Calculated properties

| crystal | space group | functional | result |
|---|---|---|---|
| Na2ZnH4 | Pnma | r2SCAN + spin-orbit coupling | valence-band spin splitting Δv 0.00 meV; valence-band spin-splitting coefficient α 0.00 eV Å; conduction band spin-splitting energy 0.00 meV; CB spin-splitting coefficient α 0.00 eV Å |
| magnesium zirconium trioxide (MgZrO3) | Pnma | r2SCAN shifted to the HSE06 gap | direct absorption edge (α = 1 μm⁻¹) 5.82 eV; theoretical blueshift of the absorption onset from the bandgap 0.17 eV; direct absorption edge (α = 10 μm⁻¹) 6.09 eV; absorption coefficient at 589 nm from direct transitions 0.00 per μm; photovoltaic efficiency limit of a 0.5 μm film from direct optical transitions 0.0 % |